Simulation summary

r2SCAN meta-GGA predicts that Mn_Ti (14-fold site) in Ti3SiC [Cmcm] (1-in-18 replacement) (remark: doubtful: it includes the strain energy of another functional's geometry) has a substitution energy of 1.3 eV.
MS1 gives Pt substituting for Ag in Pd4AgZn5 [P4/mmm] (1 in 4) (remark: doubtful: it includes the strain energy of another functional's geometry) a substitution energy of -1.1 eV.